Simulation summary

[GGA-PBEsol] CdNa2S4Sn in #121: E_form = -0.76 eV per atom
[GGA-PBE] CN3Nb2Ta2 in #35: average nearest-neighbor distance around C (CN = 6) = 2.238 angstrom
[GGA-PBEsol] CuPt-ordered AsGa2Sb(11-20) in #160, 4.2 Å thin film: average nearest-neighbor distance = 2.461 angstrom, film thickness t from the outermost nuclear positions = 2.905 angstrom, minimum distance between any two atoms = 2.405 angstrom
[PW91] rock-salt CZr(110), 8.3 Å thin film: E_vac − EF = 3.50 eV [measured: CZr (Fm-3m): work function = 3.94 eV (thermionic emission)]
[GGA-PBE] FeO3Si in #15: maximum local spin moment = 3.370 μ_B
[r²SCAN] Al5InSe3Te3, ultrathin sheet: calculated bandgap = 2.06 eV
[GGA-PBE] BiSn(001) in #64, 9.7 Å thin film (remark: doubtful: it includes the strain energy of another functional's geometry): E_surf = 0.43 J/m2
[GGA-PBE] rutile GeO2 in P42/mnm, (100) surface, 6.7 Å film: ionization potential (IP) = 8.44 eV
[GGA-PBEsol] NbMo in Cmmm, (010) surface, 4.5 Å film: E_surf = 2.75 J/m2
[WC] AlMo2SnTi4 in #166, neutral Sn on the Mo site, 32-atom host supercell: mean density of states in a window of roughly ±0.4 eV centred on EF = 0.673 states/eV per atom
[r²SCAN+D3(BJ)] HfSSe in #12, ultrathin sheet, 2-layer-thick film: me* = 0.51 m0
[HSE06@PBE] BiSb3Se4Te2, neutral Se-site vacancy (site 3 of 4) in a sheet, 20-atom host supercell: calculated maximum gap around the Fermi energy = 0.730 eV, calculated HOMO-LUMO gap = 0.730 eV
[PBE+D3] Mg2Sb2SeS5, sheet (remark: doubtful): conduction band minimum below the vacuum level = 4.96 eV
[r²SCAN] BaClH, (100) thin film, thickness ~9 Å, Pb replacing the outermost Ba atoms: conduction band minimum below the vacuum level = 2.57 eV
[rSCAN] InGaN2, (11-20) film, about 8 Å thick (on the ordered crystal's own axes): ionization potential (IP) = 5.64 eV
[LAK] HfO6RuSr2 in #87, N atom occupying an O lattice site (6-fold site), 16.7% N-doped: mean density of states in a window of roughly ±0.4 eV centred on EF = 0.080 states/eV per atom, electron spin polarization in an energy window around EF = 16.90 %, cell spin magnetic moment = 2.998 μ_B, maximum local spin moment = 1.772 μ_B
[LDA] TiMo in Cmmm, (010) surface, 11.7 Å film: E_vac − EF = 4.89 eV
[PBEsol+D3(BJ)-ATM] CdI2-type Te2Ti, ultrathin sheet, 2-layer-thick film: mean density of states in a window of roughly ±0.2 eV centred on EF = 0.477 states/eV per atom
[MACE-MPA-0 (machine-learned potential)] MoN2V in #194, Co atom occupying a vanadium lattice site, 1 in every 8 substituted: substitution energy = 2.01 eV
[GGA-PBEsol] Al3Hf3Nb2 in #193, Mo atom occupying a Nb lattice site, 1 in every 8 substituted: mean density of states in a window of roughly ±0.4 eV centred on EF = 0.698 states/eV per atom
[GGA-PBEsol] Bi2SSb2Te5(010) in #8, 4.3 Å thin film: ionization potential (IP) = 4.80 eV
[r²SCAN] Ge2Se2SnTe(11-20) in #156, 4.2 Å thin film (remark: doubtful: it includes the strain energy of another functional's geometry): E_surf = 0.18 J/m2
[GGA-PBEsol] Ag3CsS2 in #12, Cl atom occupying a S lattice site (site 1 of 2), 12.5% Cl-doped: unit cell dimension a = 15.75 angstrom, cell length b = 4.217 angstrom, unit-cell parameter c = 9.097 angstrom, ⟨d⟩ from the doped site to its 4 NNs = 2.922 angstrom, ΔV_atom/V_atom = 1.100 %
[PBEsol+D3(BJ)] delta-GaSe in #186, ultrathin sheet, 2-layer-thick film: conduction band minimum below the vacuum level = 3.83 eV [measured: GaSe (phase not stated): electron affinity = 3.35 eV]
[GGA-PBE] CdHgTe2 in #115: average volume per atom = 36.3 Å³/atom
[r²SCAN] CNNb2 in #25, neutral C on the N site, 32-atom host supercell: mean density of states in a window of roughly ±0.4 eV centred on EF = 0.532 states/eV per atom
[GGA-PBEsol] Mg3Sc in #221, Cd atom occupying a Mg lattice site, 1 in every 24 substituted: unit cell dimension a = 4.471 angstrom, ⟨d⟩ from the doped site to its 12 NNs = 3.139 angstrom, ΔV_atom/V_atom = -0.615 %
[PET-OMat-S+D3(BJ) (machine-learned potential)] Mg2CdO3 in I4/mmm: average volume per atom = 11.0 Å³/atom
[PBE+D3] AlHgInSe4 in #5: calculated bandgap = 0.99 eV
[GGA-PBEsol] N3TaW2 in #190 (remark: doubtful: it includes the strain energy of another functional's geometry): E_form = -0.66 eV per atom
[PBE+D3(BJ)] HfS8Sn2Zr in #6, ultrathin sheet, 1-layer-thick film: conduction band minimum below the vacuum level = 5.26 eV
[GGA-PBEsol] Co2MnSi, (110) thin film, thickness ~8 Å, Fe replacing the outermost Co atoms: electron spin polarization in an energy window around EF = 30.55 %, maximum local spin moment = 2.848 μ_B